NiAs-type CrSb [P63/mmc], (10-10) surface, 3.4 Å film by GGA-PBE => total magnetic moment per atom 1.55 μB per atom
ordered In₀.₅Ga₀.₅Se [Cm, no. 8] by PBEsol+D3 (remark: doubtful: it relaxed to a cell whose proportions differ from the given one's by over 8%) => average volume per atom 23.8 Å³ per atom
Mo₂Ta₂W [C2/m, no. 12] by PET-MAD-S 1.6 (machine-learned potential) => GH 78.63 GPa, Hill-averaged Young's modulus 206.6 GPa
Al₂Mg₃N₄ [C2/c, no. 15], neutral vacancy on the Al sublattice (V_Al), 36-atom host supercell by GGA-PBEsol => mean outward relaxation of the nearest neighbours around the defect 0.157 angstrom, max. displacement of host atoms 1.856 angstrom
Ge₂O₆Sn [C2/c, no. 15] by r²SCAN => reciprocal of the direction-averaged inverse hole effective mass 2.858 m₀
S₂Se₄SnTaZr, nanosheet by GGA-PBE => E_f -0.85 eV atom⁻¹
AgAl₃La(100) slab [I4mm, no. 107], slab thickness = 6.6 Å by r2SCAN+SOC => electron work function 3.74 eV
N₃NbTaV [P3m1, no. 156], neutral vacancy on the N sublattice (v_N) (next to 3 Nb and 3 V), 24-atom simulation cell, with respect to the elemental phases by GGA-PBE => E_f 3.99 eV